Q: What does HSE06 on r2SCAN geometries give for a Zn atom (bonded to 4 O; 3.54 Å from the defect) at interstitial H (charge +1; as a hydroxyl; nearest metals Ga at 2.3 Å, Zn at 2.6 Å, Zn at 2.8 Å, Ga at 3.3 Å and In at 3.5 Å) in low-density amorphous InGaZnO4 (5.24 g/cm³) (remark: such values missed their lab check; a learned potential made the glass)?
A: The nuclear quadrupole coupling constant C_Q of ⁶⁷Zn is -17.9 MHz.